Calculated properties

r2SCAN shifted to the HSE06 gap predicts that NbBa3KO6 in R-3c has a long-wavelength index of refraction of 1.97, an optical dielectric constant of 3.89, a n(589 nm) of 2.02, a birefringence in the long-wavelength limit of 0.022, a birefringence at 589 nm of 0.024 and an Abbe value of 29.
r2SCAN shifted to the HSE06 gap predicts that Cu12Mo3O36S5 in Pm has a long-wavelength index of refraction of 1.96, an optical dielectric constant of 3.83, a n(589 nm) of 2.03, a birefringence in the long-wavelength limit of 0.058, a birefringence at 589 nm of 0.078 and an Abbe value of 17.
r2SCAN+U shifted to the HSE06 gap gives MgCr3(SO4)3(SeO4)3 in P1 a long-wavelength index of refraction of 2.00, an optical dielectric constant of 4.01, a n(589 nm) of 1.59, a birefringence in the long-wavelength limit of 0.214, a birefringence at 589 nm of 0.620 and a photon energy at which the direct absorption coefficient reaches 1 μm⁻¹ of 1.50 eV.
r2SCAN+rVV10 shifted to the HSE06 gap gives C12H16N2OS in P-1 a long-wavelength index of refraction of 1.74, an optical dielectric constant of 3.04, a n(589 nm) of 1.78, a birefringence in the long-wavelength limit of 0.113, a birefringence at 589 nm of 0.124 and an Abbe value of 25.
r2SCAN+rVV10 shifted to the HSE06 gap gives CuSiF6·4H2O in P21/c a long-wavelength index of refraction of 1.42, an optical dielectric constant of 2.01, a n(589 nm) of 1.42, a birefringence in the long-wavelength limit of 0.011, a birefringence at 589 nm of 0.011 and an Abbe value of 110.
r2SCAN shifted to the HSE06 gap gives AlTl2NaF6 in R-3m a long-wavelength index of refraction of 1.69, an optical dielectric constant of 2.84, a n(589 nm) of 1.71, a birefringence in the long-wavelength limit of 0.015, a birefringence at 589 nm of 0.017 and an Abbe value of 37.
In experiments on Tl3AsS4 (Pnma), the refractive index is 2.63 (single crystal, at 1150 nm, light polarisation listed as parallel, [001] acoustic wave). r2SCAN+rVV10 shifted to the HSE06 gap gives Tl3AsS4 fangite a long-wavelength index of refraction of 2.66, an optical dielectric constant of 7.09, a n(589 nm) of 2.93, a birefringence in the long-wavelength limit of 0.054, a birefringence at 589 nm of 0.068 and a photon energy at which the direct absorption coefficient reaches 1 μm⁻¹ of 2.57 eV.
r2SCAN+rVV10 shifted to the HSE06 gap predicts that C12H10Cl2HgN4 in P-1 has a long-wavelength index of refraction of 1.83, an optical dielectric constant of 3.35, a n(589 nm) of 1.88, a birefringence in the long-wavelength limit of 0.189, a birefringence at 589 nm of 0.214 and an Abbe value of 23.
r2SCAN+rVV10 shifted to the HSE06 gap gives CsNaBr2 in P4/nmm a long-wavelength index of refraction of 1.64, an optical dielectric constant of 2.68, a n(589 nm) of 1.66, a birefringence in the long-wavelength limit of 0.005, a birefringence at 589 nm of 0.005 and an Abbe value of 36.
r2SCAN shifted to the HSE06 gap + spin-orbit coupling predicts that CsRb3Cd2Pb2 in Pm has a long-wavelength index of refraction of 3.50, an optical dielectric constant of 12.3, a n(589 nm) of 3.02, a birefringence in the long-wavelength limit of 0.751, a birefringence at 589 nm of 1.179 and a photon energy at which the direct absorption coefficient reaches 1 μm⁻¹ of 0.72 eV.
r2SCAN shifted to the HSE06 gap gives NaPb2NpO6 in P21/c a long-wavelength index of refraction of 2.24, an optical dielectric constant of 5.02, a n(589 nm) of 2.37, a birefringence in the long-wavelength limit of 0.137, a birefringence at 589 nm of 0.153 and a photon energy at which the direct absorption coefficient reaches 1 μm⁻¹ of 2.51 eV.
r2SCAN shifted to the HSE06 gap + spin-orbit coupling predicts that Ba3Pa2As2O5 in I4/mmm has a long-wavelength index of refraction of 2.47, an optical dielectric constant of 6.11, a n(589 nm) of 2.88, a birefringence in the long-wavelength limit of 0.247, a birefringence at 589 nm of 0.401 and a photon energy at which the direct absorption coefficient reaches 1 μm⁻¹ of 1.86 eV.